compound	symmetry	system	method	remark	surface formation energy [J m-2]
LaAuCuGa2	P4/nmm	(110) surface, 8.7 Å film	optB88-vdW	doubtful: it includes the strain energy of another functional's geometry	1.24
(010)-oriented B3NPAs surface	Cm, no. 8	7.4-Å-thick slab	DFT-HSE06	doubtful: it includes the strain energy of another functional's geometry	-0.09
(100)-oriented HfFeP surface	Pnma, no. 62	9.3-Å-thick slab	DFT-HSE06	doubtful: it includes the strain energy of another functional's geometry	2.42
(11-20)-oriented CoNiCu2 surface	P3m1, no. 156	5.0-Å-thick slab	EAM (force field)	-	1.92